r2SCAN predicts that CsNdW2O8 (space group C2/c, #15) has a formation energy of -2.75 eV/atom.

r²SCAN+rVV10 predicts that CaZn2Se3 (space group Cc, #9) has a volume of 25.9 Å³/atom.

r2SCAN predicts that Zr (space group Fm-3m, #225) has a magnetic moment of 0.00 μB/atom.

r2SCAN gives Zr6C3O2 (space group C2/m, #12) a magnetic moment of 0.00 μB/atom.

r2SCAN gives ZrGa2 (010) (space group Cmmm, #65) (remark: on (010), O next to Zr, H to Ga and Zr) a barrier to splitting adsorbed H2O in r2SCAN of 0.91 eV, a barrier to splitting gaseous H2O in r2SCAN of 0.11 eV, an energy of H2O's fragments side by side in r2SCAN of -0.99 eV and a transition-state energy for splitting H2O in r2SCAN of 0.113 eV.

r2SCAN gives Ag16Cd8PtSi7O32 (space group P1, #1) a formation energy of -1.32 eV/atom.

r2SCAN gives VSbO4 (space group Pnna, #52) a magnetic moment of 0.00 μB/atom.

r²SCANh gives Sr6Cu3N5 (space group P4_2mc, #105) a magnetic moment of 0.00 μB/atom.

r²SCAN+rVV10 gives the (010) surface of Cu2CdSiSe3S (space group Cm) a surface energy of 0.70 J/m2.

r²SCAN+rVV10 gives KPrTe2 (10-11) (space group R-3m, #166) a surface energy of 0.55 J/m2.

r²SCAN's bands with HSE06's correction to the gap (with spin-orbit coupling) predicts that CaAl2Si2-type BaCd2As2 (space group P-3m1, #164) (temperature: 300, doping: 20) has a calculated band gap with spin-orbit coupling, negative for an overlap of 0.83 eV.

r2SCAN predicts that Y4BSe3 (space group Cmmm, #65) has a magnetic moment of 0.00 μB/atom.

r2SCAN gives Hf2MnSi2 (201) (space group P4/mbm, #127) a work function of 4.36 eV.

r2SCAN gives Zr3B4 (space group Immm, #71) a shear modulus of 169 GPa and a Young's modulus of 395 GPa.

r2SCAN gives Li3MgAg6 (010) (space group P2_1/m, #11) a surface energy of 0.80 J/m2.

r2SCAN gives Mg2ZnTe3 (space group Cc) (remark: no self-trapped carrier was found) a hole self-trapping energy of 0.00 eV.

r2SCAN predicts that a neutral vacant Se site in Y5AuSe4 (space group I4/m, #87) (Se-rich) has a formation energy of 4.74 eV.

r2SCAN predicts that a neutral Cu vacancy in Cu2ZnSnS4 (space group I-4) has a change of the net moment by a vacancy of 0.00 μB.

r2SCAN predicts that Ir8As23P (space group Pm, #6) has a magnetic moment of 0.00 μB/atom.

the study of doping limits (r²SCAN+rVV10, against HSE06's band edges) gives BiIn3S6 (space group P2_1/m, #11) a n-type doping limit below the conduction-band bottom of 0.47 eV and a p-type doping limit above the valence-band top of 0.87 eV.

HSE06, as a correction to r²SCAN+rVV10 gives Mg2TeSe (11-20) (space group R3m, #160) (atoms: as cut) an ionisation energy by HSE06 of 5.15 eV and an electron affinity by HSE06 of 2.41 eV.

r2SCAN gives Sr3GaGe3 (space group C2/m, #12) a volume of 26.8 Å³/atom.

r2SCAN predicts that δ-SrSiO3 (001) has an ionization potential of 6.00 eV.

PBEsol predicts that La3MgBi5 (space group P63/mcm) has a magnetic moment of 0.00 μB/atom.

RPBE gives the (10-10) surface of Ti2AlN (space group P63/mmc) an adsorption energy of O by RPBE of -2.31 eV.

r²SCAN, against HSE06's band edges gives Mn in an interstitial position in LN-type ZnSnO3 a defect's deepest level, from the nearer band edge of 1.36 eV.

r²SCAN+rVV10 gives a neutral vacant Se site in BiScSe3 (space group Pnma, #62) (Se-rich) a formation energy of 1.99 eV.

r2SCAN predicts that Nb7Ru6B8 (space group P6/m, #175) has a density of 9.08 g/cm³, an energy above competing phases of -24 meV/atom, a cohesive energy of 6.97 eV/atom and a states at Fermi level of 0.39 per eV per atom.

r2SCAN gives Li2PtGa (331) (space group F-43m, #216) a surface energy of 0.96 J/m2.

PBEsol gives the (111) surface of Hf2TiSi2 (space group P4/mbm) a work function of 4.24 eV.

HSE06 gives Mg2ZnS3 (space group Cc, #9) a calculated band gap of 4.10 eV.

r2SCAN gives Zr2NbB6 (space group P6/mmm) a shear modulus of 229 GPa and a Young's modulus of 531 GPa.